crystal	symmetry	theory	bulk modulus [GPa]
rhombohedral YTlSe2	#166	DFT-r2SCAN	43
cubic SrMoSe3	#221	AM05	79
hexagonal Sc6PtS2	#189	PET-OMAD-S (machine-learned potential)	84
orthorhombic ordered Ir2Si0.5Ge0.5	#31	DFT-PBEsol	294